Simulation summary

HSE06 ΔSCF predicts that a Hf atom (bonded to 6 O at 2.02 to 2.31 Å; 2.2 Å from the defect's centre; 1.3 Å into the amorphous HfO2 from the SiO2/HfO2 interface nearest the channel's upper face) at an O vacancy (charge +2; 0.1 Å into the amorphous HfO2 from the SiO2/HfO2 interface nearest the channel's upper face) in a stack of HfO2-on-SiO2 dielectric stack on the (001) surface of silicon (remark: atoms' shifts narrowly missed their lab check; one small model of the interface; includes a wider rearrangement of the stack; atoms move off their sites; a final state kept from drawing electrons into an empty level; the frozen core made Hf's shifts 21% too large in test molecules) has a ΔBE(Hf 4f) vs. the interior mean of defect-free amorphous HfO2 of 0.37 eV.

r2SCAN ΔSCF on HSE06 geometries predicts that a Hf atom (bonded to 5 O at 1.90 to 2.19 Å; 2.1 Å from the defect's centre; 1.7 Å into the monoclinic HfO2 from the interface) at an O vacancy (charge 0; 3.5 Å into the monoclinic HfO2 from the interface) in a stack of monoclinic HfO2(001) on amorphous SiO2 (remark: atoms' shifts narrowly missed their lab check; one small model of the interface; the frozen core made Hf's shifts 21% too large in test molecules) has a Hf 4f core-level shift relative to the same atom in the defect-free structure of -0.78 eV.

r2SCAN ΔSCF predicts that the complex formed by O-site C and Al-site Hf in sapphire (Al2O3) (charge -1, atom: Hf with 1 C at 1.97 Å and 5 O at 1.99 to 2.18 Å, part of the defect) (remark: such values missed their lab check, which had only other elements; the frozen core may make Hf's shifts 10 to 20% too large) has a Hf 4f XPS chemical shift vs. Hf on the Al site (q = +1) of -2.98 eV, an initial-state Hf 4f binding-energy shift with respect to the Hf_Al defect with charge +1 of -2.67 eV and a final-state component of the Hf 4f CLS (vs. Hf_Al with q = +1) of -0.31 eV.